Simulation summary

Si7CGe6 (R3), Ga substituting for Si (site 2 of 3), 1 in 14 by HSE06 → theoretical widest gap in the density of states around EF 0.927 eV, theoretical E_LUMO − E_HOMO 0.000 eV
AlZnAg2Te4 (#5) by HSE06 → D(E) averaged from about 0.4 eV below to about 0.4 eV above EF 0.478 states/eV per atom
Si (P21/m), C substituting for Si (site 6 of 9), 1 in 36 by r2SCAN → substitution energy E_sub 1.63 eV
PtCs4O4 (#12) by SG4 → theoretical bandgap 0.00 eV
Rh3Pt5 (I4/mmm) by HISS → D(E) averaged from about 0.4 eV below to about 0.4 eV above EF 1.088 states/eV per atom
AuCaSr2 (#62), (0 0 1) surface plane, 10.7 Å film by r2SCAN → vacuum work function 2.54 eV
VMoAs4 (Cm), (010) surface, 4.9 Å film by LDA → vacuum work function 4.70 eV
RhLaSi2 (#63), (0 0 1) surface plane, 4.2 Å film by PET-OMat-S (machine-learned potential) → surface energy 1.19 J/m2
Hf4TiS4Se6 (P3m1), neutral Hf vacancy (site 3 of 4), 45-atom cell by r²SCAN+D3(BJ) → average nearest-neighbor outward relaxation at the defect site -0.224 Å, max. displacement of host atoms 0.893 Å
MnIrCoAl (F-43m) by MGGAC → net magnetic moment μ 1.06 μB/atom
Nb2IrRh (P4/mmm), Ta substituting for Nb, 1 in 16 by HSE06 → D(E) averaged from about 0.4 eV below to about 0.4 eV above EF 0.641 states/eV per atom
MnCaCsCl6 (#5), neutral Cl self-interstitial (Cl_i), 27-atom cell by r2SCAN → max. displacement of host atoms 1.200 Å
Mo3Ti5 (#123), (1 1 0) surface plane, 9.0 Å film by HSE06 (remark: doubtful: it includes the strain energy of another functional's geometry) → surface energy 2.21 J/m2
RuNbTa (#42) by r²SCAN+D3(BJ)-ATM+SOC → volume per atom 16.4 Å³/atom
RaS2 (C2/c) by r2SCAN (remark: doubtful) → electron effective mass 0.45 m_e
WTa2O6 (#136), (0 0 1) surface plane, 12.7 Å film by r2SCAN → average distance from each atom to its closest neighbor 1.961 Å, vertical distance between the film's topmost and bottommost nuclei 11.04 Å, min. internuclear distance 1.917 Å